Within HSE06@PBE, Mg2CdZnO4 (P3m1) ((11-20) plane strained biaxially by +2%) is found to have a theoretical band gap of 2.32 eV.
ScAlN2 (P4/mmm) (+4.5% shear strain between [100] and [001]) was studied in HSE06, where its theoretical band gap equals 1.68 eV.
GeSi7 (Pm) ([010], [100] shear strain component = +4.5%) was studied in GGA-PBEsol (remark: doubtful: the gap is so narrow that the bands may be crossed or inverted), where its theoretical band gap equals 0.11 eV.
GeAl2SnO6 (R3) was studied in PBE0@PBE, where its theoretical band gap equals 2.89 eV.
Within PW91, lead zirconate (PbZrO3) (P4mm) ((100) plane strained biaxially by +1.5%) is found to have a theoretical band gap of 2.19 eV.
Cd2TiSnO6 (R3) ((0001) plane strained biaxially by -1%) was studied in GGA-PBEsol, where its theoretical band gap equals 2.19 eV.
Within GGA-PBEsol, InGa3As4 (P-4m2) (remark: doubtful: the gap is so narrow that the bands may be crossed or inverted) is found to have a theoretical band gap of 0.08 eV. In the lab, In0.25Ga0.75As (alloy, F-43m) shows a band gap of 1.18 eV (film, strained on GaAs, optical measurement).
rhombohedral molybdenum disulfide (biaxially strained by +2.25% in the (0001) plane, cell otherwise fixed) was studied in HSE06@PBE, where its theoretical band gap equals 1.05 eV.